Computed values

Calculations on Na2AgPS4 [P21] with r2SCAN meta-GGA yield a calculated least direct gap of 2.34 eV.

Calculations on α-AlF3 with HSE06 hybrid DFT yield a calculated least direct gap of 10.52 eV. As measured, it has a band gap of 11.0 eV (approximate value).

Calculations on LiIn2PTe2 [I-4m2, no. 119] with HSE06 hybrid DFT yield a calculated least direct gap of 1.61 eV.

Calculations on (NO)(SO3F) [P1, no. 1] with HSE06 hybrid DFT yield a calculated least direct gap of 3.49 eV.

With HSE06 hybrid DFT, we obtain for Li3Lu6Ag3Mg20S32 [R32, no. 155] a calculated least direct gap of 3.25 eV.

With r2SCAN meta-GGA, we obtain for LiSrAsO4 [P31c, no. 159] a calculated least direct gap of 4.45 eV.

Calculations on Mg3Sb4Si(BF4)4F18 [R3] with r2SCAN+rVV10 yield a calculated least direct gap of 5.35 eV.

With HSE06 hybrid DFT, we obtain for ordered SnAs1.5P0.5 [Cm, no. 8] a calculated least direct gap of 1.80 eV and a density of 4.92 g/cm³.